Crystal	Symmetry	System	Functional	Remark	Result
α-cristobalite SiO2(101) with single silanols (one OH per surface Si) at 4.9 per nm²	-	reaction O-H* + CoCp(CO)2 → O-Co(CO)2* + CpH (first ligand exchange), 1.63 nm² surface cell	r2SCAN+rVV10	-	ZPE contribution to the surface reaction barrier Ea, referenced to the adsorbed reactant -0.08 eV; ZPE correction to the apparent activation barrier, measured from the separated reactants -0.08 eV; zero-point correction to E_ads before reaction 0.01 eV; zero-point energy correction to the reaction energy from the separated reactants to the separated products -0.10 eV
the aqueous oxidation of the Ge-Ge bond of Ge(GeH3)3-GeH3 (a cluster model of germanium) by H2O2 with F⁻	-	3 further explicit waters, etchant at 1 mol/L, its parts already together, one-step oxidation	PBE0-D3(BJ)/SMD//B3LYP-D4	this method missed its lab check; the change with temperature is unreliable; ωB97M-V's barriers for Ge and SiGe are far above those from measured etch rates	log10(k_Eyring/s⁻¹) per bond at 80 °C with 1 mol/L pre-associated etchant -10.9
Si4O5N2/Si(001) stack	-	Si atom (bonded to 2 O at 1.63 Å and 2 N at 1.71 to 1.78 Å; bonded to the added O; 4.1 Å into the amorphous Si4O5N2 from the interface) at a Si dangling bond (backed by two N and one O) with added OH (charge 0; 4.2 Å into the amorphous Si4O5N2 from the interface) in a stack	HSE06	one small model of the interface	IAO partial charge on Si in the ground state 1.67 e
the aqueous cleavage of the Si-H bond of SiH(SiH3)2-H (a cluster model of silicon) by F⁻	-	no further explicit waters, etchant at 1 mol/L, associative path	ωB97M-V/SMD//B3LYP-D4	this method missed its lab check; the change with temperature is unreliable; rough, as its top isn't a saddle; with so few waters the barrier may be far off	Gibbs free energy barrier at 80 °C (largest rise from the reactants or any preceding minimum) 88.7 kJ/mol; common logarithm of the transition-state theory (TST) rate per bond per second in 1 molar etchant at 80 °C -0.2
Ta substituting for one Al atom in the outermost atomic layer of Al-terminated NiAl(100)	-	-	rev-vdW-DF2	-	Ta height above the topmost atoms of the clean surface 0.25 Å; Ta displacement from the ideal lattice site 0.25 Å; minimum Ta–Ni interatomic distance 2.59 Å; minimum Ta–Al interatomic distance 2.83 Å; net Bader charge of Ta 0.49 e; Δr_max (host atoms) 0.10 Å
CoSi2 (cobalt disilicide)	Fm-3m	Sb_Si	r2SCAN	-	Sb Bader charge 0.32 e; Sb site moment, m(Sb) 0 Bohr magnetons; shortest antimony-cobalt distance 2.40 Å; shortest antimony-silicon distance 2.75 Å
m-zirconia	-	N_O-Si_Zr, charge 0, spin 1/2, on the O site with 4 Zr at a mean 2.21 Å, about C1 symmetry, nucleus: Zr with 6 O at 2.00 to 2.27 Å and 1 N at 2.86 Å, 2.86 Å from the atom with the most spin	r2SCAN on HSE06 geometries	this charge is never the stable one; the isotropic part is numerically unsure by about 3 MHz; the isotropic part lacks core polarization; in a test radical the isotropic part was over 25% off the all-electron value	isotropic ⁹¹Zr HFCC -0.21 MHz
amorphous Al2O3 bearing F, in a rearranged configuration	-	one impact of a neutral 35 eV Ar atom, normal incidence, aimed 0.1 Å from the highest atom (F), path passing 0.07 Å from F 1.3 Å above the top and 0.98 Å from Al at the top, slab at 0 K	RPBE on r2SCAN geometries	not checked against measurements; one trajectory, not a mean; a learned potential made the glass	lasting change in total energy on going from the undisturbed target and free incident particle to the relaxed target plus any departed particles at rest 1.66 eV
bare Co(0001) substrate	-	ordered monolayer of the amine C10H6F17N (R-NH2 → RNH2*, R = 1H,1H,2H,2H-perfluorodecyl), surface density 3.17 molecules per nm², 1 in each cell	rev-vdW-DF2	this kind of calculation missed its lab check	height of the monolayer's topmost atom above that of the uncoated surface, excluding hydrogen atoms 12.2 Å
reaction Cu(CH3CH(CH2)CH3)* → Cu(CH3C(CH2)CH3)* + H* on Al/Cu-terminated θ-CuAl2(101)	-	-	RPBE//rev-vdW-DF2	this method puts whole depositions too far uphill; a bond is so stretched that an adsorbate may be little more than its pieces	reaction energy relative to isolated adsorbed species, without coadsorbate interactions 0.06 eV
Mo adatom on monolayer WSe2, biaxial tensile strain ε = 1.5%, single-adatom limit	-	-	transition-state theory on PBEsol with r2SCAN+rVV10's prefactor	the same calculation in r2SCAN+rVV10 missed its lab check on barriers; a closer site of lower spin may have been missed	hopping rate per path in the easiest direction at 25 °C 2.8e+08 s⁻¹; hopping rate per path in the easiest direction at 100 °C 1.6e+09 s⁻¹; hopping rate per path in the easiest direction at 250 °C 1.2e+10 s⁻¹; hopping rate per path in the easiest direction at 400 °C 3.5e+10 s⁻¹
adsorbate-free W(110)	-	O atom (bonded to H and O, and to W of the surface) of intact adsorbed H2O2, adsorbate coverage of 0.88 per nm²	RPBE ΔSCF on r2SCAN+rVV10 geometries	its lab check passed, but had no case like this; at best metastable, as a reacted form is lower	EB(O 1s) (EF = 0, calibrated to one experimental line) 533.02 eV